r2SCAN+rVV10//rev-vdW-DF2 run on the reaction AlH2I* → AlHI* + H* on Al-terminated Ni2Al3(10-11) (remark: the same calculation in rev-vdW-DF2 missed its lab check) finished: forward activation barrier from the adsorbed reactant = 0.44 eV, ETS − E(gas-phase reactant) = -2.23 eV
r2SCAN+rVV10 run on hydroxylated monoclinic HfO2(-111), with 2.3 terminal OH and 2.3 bridging OH per nm², gain peak (mostly the bend of CH bonded to two C and Hf; the 2nd highest in wavenumber of 4 such) in the infrared difference spectrum (after less before, reacting groups only, field normal to the surface, 20 cm-1 line width) of the step O-H* + HfCp2Cl2 → O-Hf(C5H5)2Cl* + HCl, 1.3 nm² cell (remark: not checked against measurements; other bonds also changed, which the equation doesn't show; the product may have lower forms) finished: integrated absorption intensity A gained per cell, as for one IR line of equal height = 1.1 km/mol
DD-RSH-CAM + a hydrogenic model with r2SCAN's band mass run on α-SnO (P4/nmm, no. 129), antimony at the tin position (SbSn) (remark: an unsure finite-size correction; the host's gap may be too wide; this method missed its lab check) finished: (+/0) thermodynamic transition level above the valence band edge = 0.55 eV
CCSD(T)//ωB97X-D3(BJ) run on the gas-phase dissociative electron attachment e⁻ + Ge(OH)(OtBu) → Ge(OtBu) + OH⁻ (remark: not checked against measurements) finished: thermochemical threshold at 0 K = 2.77 eV
PW6B95-D3(BJ)//ωB97X-D3(BJ) run on reactant complex of the gas-phase protolysis Mo((CH3)3CN)2(N(CH3)2)2 + CH3CH(CH3)OH → Mo(CH3CH(CH3)O)((CH3)3CN)2(N(CH3)2) + HN(CH3)2, singlet spin state (remark: not checked against measurements) finished: enthalpy minus the summed enthalpies of the isolated reactants, all at 298 K = -30.6 kJ/mol
HSE06 ΔSCF on r2SCAN+rVV10 geometries run on clean m-ZrO2(-111), surface O atom (bonded to 3 Zr, and to Cl of the adsorbate; 0.5 Å below the adsorbate-free surface's top heavy atom) beside intact adsorbed ClF3, coverage 0.75 × 10¹⁴ cm⁻² (remark: its lab check passed, but had no case like this; at best metastable, as a reacted form is lower) finished: binding energy Eb of the oxygen 1s level with respect to the vacuum level of the surface without adsorbates (calibrated to one measured line) = 536.00 eV, O 1s relative binding energy (substrate line set to zero) = 0.82 eV
a collision-limit estimate on r2SCAN-D4//PBE0-D3(BJ) run on gas-phase reaction [Sr(OEt)2]2 → 2 Sr(OEt)2 (remark: not checked against measurements) finished: log₁₀ of the upper-bound high-pressure-limit rate coefficient in s⁻¹ at 200 °C = -6.5, log₁₀ of the upper-bound high-pressure-limit rate coefficient in s⁻¹ at 300 °C = -1.9, log₁₀ of the upper-bound high-pressure-limit rate coefficient in s⁻¹ at 400 °C = 1.4
PBEsol ΔSCF on r2SCAN+rVV10 geometries run on clean InAs(110) slab, surface As atom (bonded to 3 In, and to Si of the adsorbate; 0.4 Å below the adsorbate-free surface's top heavy atom) beside the adsorbed product of the step SiH3(NiPr2) → SiH3* + NiPr2*, coverage 0.64 × 10¹⁴ cm⁻² (remark: its lab check passed, but had no case like this; its calibration, in a metal, may not carry over; the product may have lower forms) finished: binding energy Eb of the arsenic 3d5/2 level with respect to the vacuum level of the surface without adsorbates (calibrated to one measured line) = 45.76 eV
LAK with a full core hole on r2SCAN geometries run on amorphous In-Ga-Zn oxide (In:Ga:Zn = 5:1:3), O atom (neighbours Zn at 1.97 Å (which has 5 O), In at 2.12 Å (5 O), In at 2.14 Å (5 O), Zn at 2.27 Å (5 O)), defect-free, quenched sample 6, 1 eV broadening, energy scale calibrated to ZnO's measured peak (remark: not checked against measurements; a learned potential made the glass) finished: oxygen K-edge photoabsorption cross section at peak 1 of 3 = 0.84 Mb, oxygen K-edge photoabsorption cross section at peak 2 of 3 = 0.65 Mb, σ_peak (O K-edge XAS, peak 3 of 3) = 0.77 Mb
DFT-PBEsol run on Co (Fm-3m, no. 225), atomic N_ads on the (111) face, unreconstructed stepped (332) surface, 11.3 Å wide terraces, close-packed B steps with triangular microfacets, N adsorbed in hcp hollows at the step every 7.3 Å, each bound to 1 edge Co and 2 terrace Co finished: local magnetic moment on N = 0.1 μ_B
DFT-r2SCAN run on amorphous In-Ga-Zn oxide (In:Ga:Zn = 5:1:6), O atom (bonded to 2 In and 2 Zn; 3.62 Å from the defect) at interstitial H (charge +1; as a hydroxyl; nearest metals Zn at 2.5 Å, Zn at 2.5 Å, Zn at 2.5 Å, Zn at 2.6 Å and Zn at 2.8 Å) (remark: such values missed their lab check; a learned potential made the glass; includes a lasting rearrangement of the glass) finished: NQCC C_Q for ¹⁷O = 4.60 MHz, quadrupole asymmetry parameter η = 0.47
HSE06-D3(BJ) run on α-cristobalite SiO2(101) at a coverage of 4.9 NH2 nm⁻², band of the symmetric N-H stretch of weakly hydrogen-bonded NH2 bonded to Hf and Si (one mode per cell) at the reacting site after the step N-H* + HfCl4 → N-HfCl3* + HCl, lateral cell size 1.6 nm² (remark: one of several forms of this termination; the product may have lower forms) finished: avg. bond length (stretching bonds) = 1.021 Å
LDA on r2SCAN+rVV10 geometries run on wurtzite Al0.67Sc0.33N(0001) thin-film capacitor with its top and bottom Pt(111) electrodes shorted together, 8 cation monolayers, zigzag cation ordering, fcc Pt electrodes strained to the film's in-plane lattice, abrupt single-domain, electrode metal of the first plane at the top interface swapped for Al, P pointing from the top interface toward the bottom one (remark: the same calculation in HSE06 missed its lab check; an electrode reconstructed) finished: conduction-band offset from the electrode Fermi level (P away from the interface) = 1.75 eV, Φn (P pointing toward the interface) = 1.80 eV, hole injection barrier at the electrode from which the polarization points away = 1.05 eV, hole SBH at the interface on the head side of the polarization vector = 0.99 eV
PBEsol on HSE06 geometries run on rutile (TiO2), platinum at the titanium position (PtTi), charge +2, spin 1, about C1 symmetry, nucleus: Ti with 6 O at 1.81 to 2.14 Å, 2.14 Å from the atom with the most spin, mean of 2 alike finished: net spin within the atom's Voronoi cell = -0.010 electrons
DD-r2SCAN run on β-Si3N4, complex formed by boron at the silicon position and a nitrogen vacancy (BSi–VN), nitrogen site having 3 silicon neighbours, mean distance 1.73 Å, excess of spin-up over spin-down worth 1 μB at charge +1 and 0 μB at charge 0 (remark: one charge is never the lowest (negative U)) finished: mass-weighted atomic displacement between the relaxed +1 and 0 charge states = 2.85 amu^½ Å, largest shift in atomic position between the relaxed +1 and 0 charge states = 0.36 Å
HSE06 on r2SCAN geometries run on amorphous oxide with a metal composition of In:Ga:Zn = 1:1:4, Zn atom (bonded to 4 O; 3.88 Å from the defect) at interstitial H (charge -1; as a hydroxyl; nearest metals Zn at 2.3 Å, Zn at 2.7 Å, Zn at 2.7 Å, Ga at 2.8 Å and In at 2.8 Å) (remark: such values missed their lab check; a learned potential made the glass; metals trap two of the electrons, and in HSE06 such forms are almost never as stable as charge +1; includes a lasting rearrangement of the glass) finished: ⁶⁷Zn NQCC (C_Q) = 22.0 MHz
PBEsol ΔSCF on r2SCAN+rVV10 geometries run on pristine Al(111), surface Al atom (bonded to 6 Al, and to 2 O of the adsorbate; 0.2 Å above the adsorbate-free surface's top heavy atom) beside reacted RuO4 (split into O3Ru (on Al) and O (on Al)), coverage 0.91 × 10¹⁴ cm⁻² (remark: its lab check passed, but had no case like this; other products may be lower) finished: BE(Al 2p3/2) relative to the Fermi edge with single-line experimental calibration = 73.45 eV, Al 2p3/2 relative binding energy (substrate line set to zero) = 0.81 eV
r2SCAN ΔSCF on r2SCAN+rVV10 geometries run on Ir(111) with a quarter monolayer of O adsorbed at fcc hollows in a (2×2) pattern, Cl atom (bonded to Ir of the surface) of reacted MoCl5 (split into Cl4Mo (on Ir and O) and Cl (on Ir)), coverage 0.98 × 10¹⁴ cm⁻² (remark: its lab check passed, but had no case like this; other products may be lower) finished: BE(Cl 2p3/2) relative to the Fermi edge with single-line experimental calibration = 196.76 eV
r2SCAN+rVV10 run on 3R-MoS2 (R3m), vanadium (V, which isn't a vacancy) on Mo's site finished: Bader charge of the V atom in charge state -1 = 1.46 e
DFT-HSE06 run on Ta3N5 (Cmcm), interstitial Fe (remark: a lower state may be missing; less sure for a partly filled d or f shell; this method missed its lab check) finished: (3+/2+) thermodynamic transition level above the valence band edge = 0.48 eV, (3+/2+) thermodynamic transition level below the conduction band edge = 1.79 eV, (2+/+) thermodynamic transition level above the valence band edge = 1.82 eV, (2+/+) thermodynamic transition level below the conduction band edge = 0.45 eV
HSE06 on r2SCAN geometries run on amorphous In-Ga mixed oxide with a molar In-to-Ga ratio of 3:1, O atom (bonded to 2 In and 1 Ga; 3.65 Å from the defect) at an O vacancy (charge +2; the missing O was bonded to 3 In; nearest metals In at 2.5 Å, In at 2.6 Å, In at 2.9 Å, Ga at 3.1 Å and In at 3.2 Å) (remark: such values missed their lab check; a learned potential made the glass; includes a lasting rearrangement of the glass) finished: NQCC C_Q for ¹⁷O = -3.01 MHz
DFT-r2SCAN run on Ti2AlN (P6_3/mmc, no. 194), vacancy-assisted osmium migration, substitutional on the Al site, paired with V_Al (remark: not checked against measurements) finished: vacancy–solute binding energy, positive for attraction = 0.10 eV
PBEsol on HSE06 geometries run on θ-Al2O3, complex formed by gallium at the aluminum position and an aluminum vacancy (GaAl–VAl), charge -2, spin 1/2, on the Al site with 4 O at a mean 1.77 Å and the Al site with 4 O at a mean 1.77 Å, about C1 symmetry, nucleus: Al with 6 O at 1.85 to 2.02 Å, 1.9 Å from the atom with the most spin (remark: the isotropic part lacks core polarization) finished: a_iso(²⁷Al) = -22.1 MHz, ²⁷Al anisotropic hyperfine constant b (A∥ = a + 2b) = 0.94 MHz
DFT-r2SCAN run on amorphous Ga-Zn mixed oxide with a molar Ga-to-Zn ratio of 1:2, O atom (bonded to 4 Zn; 2.87 Å from the defect) at an O vacancy (charge 0; the missing O was bonded to 4 Zn; nearest metals Zn at 1.4 Å, Zn at 1.4 Å, Zn at 1.7 Å, Zn at 3.1 Å and Zn at 3.4 Å) (remark: not checked against measurements; a learned potential made the glass; with the core hole its sign may differ) finished: O 1s binding energy shift without final-state effects, relative to the O average in the defect-free film = -0.47 eV, change in the atom's initial-state O 1s binding energy on introducing the defect = -0.06 eV